Computed values

* aqueous conversion of [Cu(C2H2N3)(C2H3N3)(H2O)3]⁺ (square pyramidal, doublet, ligand bound by 2 ring N, protonated at ring N) to [Cu(C2H2N3)(C2H3N3)(H2O)4]⁺ (octahedral, doublet, ligand bound by 2 ring N, protonated at ring N), balanced by liquid water; ligand, in any protonation state: 1,2,4-triazole: PBE0-D3(BJ)/SMD//B3LYP-D4 with no outer waters (remark: not checked against measurements) standard Gibbs energy change at 25 °C 9.4 kJ/mol
* aqueous conversion of [Bi(NH3)3(H2O)5]³⁺ (dodecahedral, singlet) to [Bi(NH3)3(H2O)3]³⁺ (octahedral, singlet), balanced with H2O(l): ωB97M-V/SMD//B3LYP-D4 with 12 explicit outer waters and a learned potential's vibrations (remark: not checked against measurements; unsure by about 10 kJ/mol) standard Gibbs energy change at 25 °C 7.0 kJ/mol
* aqueous conversion of [VOF3(OH)]²⁻ (trigonal bipyramidal, doublet) to [VOF3(OH)(H2O)]²⁻ (octahedral, doublet), balanced with H2O(l): ωB97M-V/SMD//B3LYP-D4 with 12 explicit outer waters and a learned potential's vibrations (remark: not checked against measurements; unsure by about 10 kJ/mol) standard Gibbs energy change at 25 °C 1.0 kJ/mol
* the aqueous conversion of [Ce(HPO4)(H2PO4)(H2O)4] (distorted pentagonal bipyramidal, doublet, ligand bound by 3 phosphoryl O, protonated at phosphoryl O ×3) to [Ce(HPO4)(H2PO4)(H2O)7] (tricapped trigonal prismatic, doublet, ligand bound by 2 phosphoryl O, protonated at phosphoryl O ×3), balanced by liquid water; ligand, in any protonation state: phosphate: r²SCAN-D4/SMD//B3LYP-D4 with no outer waters (remark: not checked against measurements; Ce's f orbital was held fixed, which can move it by several kJ/mol) standard Gibbs energy change at 25 °C 10.6 kJ/mol
* aqueous conversion of [Ca(C6H5O2)(H2O)5]⁺ (pentagonal bipyramidal, singlet, ligand bound by 1 phenolic O and 1 phenolic OH, protonated at coordinated phenolic O) to [Ca(C6H5O2)(H2O)6]⁺ (dodecahedral, singlet, ligand bound by 1 phenolic O and 1 phenolic OH, protonated at coordinated phenolic O), balanced by liquid water; ligand, in any protonation state: catecholate: ωB97M-V/SMD//B3LYP-D4 with no outer waters (remark: not checked against measurements) standard Gibbs energy change at 25 °C 5.3 kJ/mol
* aqueous conversion of [Cr(C3H3O4)(H2O)4]²⁺ (octahedral, quartet, ligand bound by 2 carboxyl O, protonated at carboxyl O) to [Cr(C3H3O4)(H2O)5]²⁺ (octahedral, quartet, ligand bound by 1 carboxyl O, protonated at carboxyl O), balanced by liquid water; ligand, in any protonation state: malonate: LC-ωPBE-D3(BJ)/SMD//B3LYP-D4 with no outer waters (remark: not checked against measurements) standard Gibbs energy change at 25 °C 0.7 kJ/mol
* the aqueous conversion of [Bi(C2HO4)(H2O)6]²⁺ (dodecahedral, singlet, ligand bound by 2 carboxyl O, protonated at carboxyl O) to [Bi(C2HO4)(H2O)5]²⁺ (pentagonal bipyramidal, singlet, ligand bound by 2 carboxyl O, protonated at carboxyl O), balanced by liquid water; ligand, in any protonation state: oxalate: ωB97M-V/SMD//B3LYP-D4 with no outer waters (remark: not checked against measurements) standard Gibbs energy change at 25 °C 5.9 kJ/mol
* the aqueous conversion of [Ge(C2H4O2)(OH)3]⁻ (trigonal bipyramidal, singlet, ligand bound by 2 alcohol O) to [Ge(C2H5O2)(OH)4]⁻ (trigonal bipyramidal, singlet, ligand bound by 1 alcohol O, protonated at alcohol O), balanced by liquid water; ligand, in any protonation state: ethylene glycol: PBE0-D3(BJ)/SMD//B3LYP-D4 with no outer waters (remark: not checked against measurements) standard Gibbs energy change at 25 °C 26.2 kJ/mol
* aqueous conversion of [Ti(C2H3O3)(OH)(H2O)4]²⁺ (octahedral, singlet, ligand bound by 1 alcohol O, protonated at carboxyl O) to [Ti(C2H3O3)(OH)(H2O)3]²⁺ (octahedral, singlet, ligand bound by 1 alcohol O and 1 carboxyl O, protonated at carboxyl O), balanced by liquid water; ligand, in any protonation state: glycolate: PBE0-D3(BJ)/SMD//B3LYP-D4 with no outer waters (remark: not checked against measurements) standard Gibbs energy change at 25 °C 1.9 kJ/mol
* the aqueous conversion of [Cd(C2O4)(OH)(H2O)2]⁻ (distorted trigonal bipyramidal, singlet, ligand bound by 2 carboxyl O) to [Cd(C2O4)(OH)(H2O)3]⁻ (trigonal bipyramidal, singlet, ligand bound by 1 carboxyl O), balanced by liquid water; ligand, in any protonation state: oxalate: ωB97M-V/SMD//B3LYP-D4 with no outer waters (remark: not checked against measurements) standard Gibbs energy change at 25 °C 29.9 kJ/mol
* aqueous conversion of [Co(H3SiO4)2(H2O)4]⁺ (octahedral, singlet, ligand bound by 2 O, protonated at O ×6) to [Co(H3SiO4)2(H2O)4]⁺ (octahedral, quintet, ligand bound by 2 O, protonated at O ×6), ligand, in any protonation state: silicate: LC-ωPBE-D3(BJ)/SMD//B3LYP-D4 with no outer waters (remark: not checked against measurements) standard Gibbs energy change at 25 °C 7.1 kJ/mol
* aqueous conversion of [Sr(C4H4O6)(H2O)6] (dodecahedral, singlet, ligand bound by 2 carboxyl O, protonated at alcohol O ×2) to [Sr(C4H4O6)(H2O)5] (dodecahedral, singlet, ligand bound by 2 alcohol OH and 1 carboxyl O, protonated at coordinated alcohol O ×2), balanced by liquid water; ligand, in any protonation state: L-tartrate: ωB97M-V/SMD//B3LYP-D4 with no outer waters (remark: not checked against measurements) standard Gibbs energy change at 25 °C -6.2 kJ/mol